First-principles data

formula	symmetry	functional	result	observed
orthorhombic YMoN₃	Cmcm, no. 63	r²SCAN	electron mass (along a) 0.49 m_e; electron mass (along c) 0.79 m_e	-
monoclinic HgGa₂Se₂S₂	C2, no. 5	r2SCAN+rVV10	electron mass (at 15° from the normal to the ab plane) 0.15 m_e; electron mass (at 15° from a) 0.18 m_e; electron mass (along b) 0.26 m_e	-
trigonal DyCu₂InO₄	P3̄m1, no. 164	r²SCAN	electron mass (in the ab plane) 0.42 m_e; electron mass (along c) 1.3 m_e	-
orthorhombic CuCdPu₂O₈	Cmmm, no. 65	r²SCAN	electron mass (along a) 1.7 m_e; electron mass (along b) 2.1 m_e; electron mass (along c) 4.3 m_e	-
CsNpBr6	C2/c	r2SCAN+rVV10	electron mass (at 13° from [101]) 3.0 m_e; electron mass (along b) 3.1 m_e; electron mass (at 23° from [10−1]) 9.1 m_e	-
triclinic C₁₂H₁₂Br₂CdN₂O₂	P1̄, no. 2	r2SCAN+rVV10	electron mass (at 6° from a) 1.3 m_e; electron mass (at 16° from [011]) 3.7 m_e; electron mass (at 23° from the normal to the ac plane) 9.1 m_e	-
Na(NH3)2Br	C2/c	r2SCAN+rVV10	electron mass (normal to the bc plane) 0.41 m_e; electron mass (along b) 0.42 m_e; electron mass (along c) 0.48 m_e	-
monoclinic K₃Zn₂FeF₉	C2/m, no. 12	r2SCAN+U	electron mass (at 15° from the normal to the bc plane) 0.49 m_e; electron mass (along b) 0.50 m_e; electron mass (at 15° from c) 0.51 m_e	-
rhombohedral Li₈SbS₆	R3̄, no. 148	r²SCAN	electron mass (in the ab plane) 3.2 m_e; electron mass (along c) 2.0 m_e	-
orthorhombic Ba₂CdP₂	Cmc2₁, no. 36	r2SCAN+rVV10	electron mass (along c) 0.26 m_e; electron mass (along b) 0.26 m_e; electron mass (along a) 0.33 m_e	-
CaAsO3	P1	r²SCAN	electron mass (at 4° from [011]) 0.74 m_e; electron mass (at 14° from [101]) 5.3 m_e; electron mass (at 7° from [110]) 11 m_e	-
monoclinic C₆H₁₂O₄S	P2₁, no. 4	r2SCAN+rVV10	electron mass (at 15° from c) 1.1 m_e; electron mass (along b) 1.5 m_e; electron mass (at 15° from the normal to the bc plane) 3.1 m_e	-
Ba2CaOs3O12	C2	r²SCAN	electron mass (at 27° from [101]) 4.3 m_e; electron mass (at 8° from [10−1]) 13 m_e; electron mass (along b) 21 m_e	-
tetragonal K₃Ni₂F₇	I4/mmm, no. 139	r2SCAN+U	electron mass (in the ab plane) 2.9 m_e	-
rhombohedral Ca₂P₂S₆	R3̄, no. 148	r2SCAN+rVV10	electron mass (in the ab plane) 0.63 m_e; electron mass (along c) 32 m_e	-
triclinic C₃H₉AsN₆O₄	P1̄, no. 2	r2SCAN+rVV10	electron mass (at 8° from a) 0.79 m_e; electron mass (at 9° from the normal to the ac plane) 1.2 m_e; electron mass (at 4° from the normal to the ab plane) 3.0 m_e	-
tetragonal FeVSbO₆	P4₂nm, no. 102	r2SCAN+U	electron mass (in the ab plane) 5.7 m_e	-
monoclinic In₂Te₃	Cc, no. 9	r2SCAN+rVV10	electron mass (normal to the ab plane) 0.12 m_e; electron mass (along a) 0.15 m_e; electron mass (along b) 0.17 m_e	In2Te3 (α, F-43m): electron mass 0.7 m_e (density-of-states)
monoclinic C₁₆H₁₂BClN₂	P2₁, no. 4	r2SCAN+rVV10	electron mass (along a) 1.9 m_e; electron mass (along b) 7.0 m_e; electron mass (normal to the ab plane) 19 m_e	-
K4CoMo4O15	P-1	r2SCAN+U	electron mass (at 15° from the normal to the ac plane) 11 m_e; electron mass (at 15° from c) 30 m_e	-
trigonal SrHgNpBr₆	P312, no. 149	r2SCAN+rVV10	electron mass (in the ab plane) 11 m_e; electron mass (along c) 18 m_e	-
rhombohedral AuInO₂	R3̄m, no. 166	r²SCAN	electron mass (in the ab plane) 0.42 m_e; electron mass (along c) 0.40 m_e	-
tetragonal Sr₂CuGaO₃S	P4/nmm, no. 129	r²SCAN	electron mass (in the ab plane) 0.28 m_e; electron mass (along c) 0.47 m_e	-
trigonal CuMn₂O₆	P3̄1m, no. 162	r2SCAN+U+rVV10	electron mass (in the ab plane) 3.1 m_e; electron mass (along c) 2.4 m_e	-